## AuCu₉Pt₂ (P4/mmm)
r²SCAN results
average Bader volume of Pt: 17.7 Å3
average Bader volume of Cu: 11.0 Å3
average Bader volume of Au: 17.9 Å3

## GeS (Fddd)
r²SCAN results
average Bader volume of Ge: 18.6 Å3
average Bader volume of S: 24.4 Å3